Computed values

When the transition state for diffusion of H into the Ni-terminated δ-Ni2Si(100) surface (axes b < a < c, the most weakly bound atom of an adsorbed layer of 9.6 H atoms/nm² (5 per cell), with the others left on the surface, between its most stable site up to 2.15 Å deep and that 2.15 to 4.3 Å deep) is calculated with rev-vdW-DF2, the H height above the topmost atoms of the clean surface is -3.10 angstrom, the minimum H–Ni interatomic distance is 1.53 angstrom, the minimum H–Si interatomic distance is 1.76 angstrom, the distance between H and its nearest H neighbour in the adsorbed layer is 4.20 angstrom and the Bader charge on H is -0.31 e.